DFT results

NiCrO₄ in Cmcm, No. 63 by DFT-PBE → largest spin moment on one atom 1.394 μB
CuCrHfSe₄ in P2/m, No. 10, uniaxial strain ε = +2% along [001] by SCAN → largest spin moment on one atom 3.042 μB, energy relative to the unstrained cell 1.544 meV/atom, uniaxial stress, positive in tension 1.485 GPa
MoVTe₄ in P-6m2, No. 187, ε_biax = -0.75% in the (0001) plane by DFT-r2SCAN → largest spin moment on one atom 1.196 μB
K₂Co₂Ge₂O₇ in Ama2, No. 40 by DFT-r2SCAN → largest spin moment on one atom 2.630 μB
Sr₂ZrRuO₆ in I4/m, No. 87, ε_biax = -3% in the (001) plane by DFT-HSE06 (remark: doubtful: the run may have ended in a false, metastable or unconverged electronic or spin state) → largest spin moment on one atom 1.509 μB
CdCuAl₄O₈ in F-43m, No. 216, +2% biaxial strain parallel to (001), zero out-of-plane strain by DFT-PBE → largest spin moment on one atom 0.588 μB, energy relative to the unstrained cell 8.701 meV/atom, mean in-plane stress, positive in tension 6.875 GPa
AuBiCr₂O₆ in R3, No. 146 by PBE+U → largest spin moment on one atom 2.920 μB
VSi₃C₄ in P3m1, No. 156, same cell size and shape as ZrSi₃C₄ by DFT-r2SCAN → largest spin moment on one atom 0.830 μB